First-principles data

SbPbF7 (P-1, triclinic), In on the Pb site, 1 out of 4 by DD-r2SCANH => theoretical gap between filled and empty levels 4.089 eV, net spin moment of the cell 1 μB, largest spin moment on one atom 0.583 μB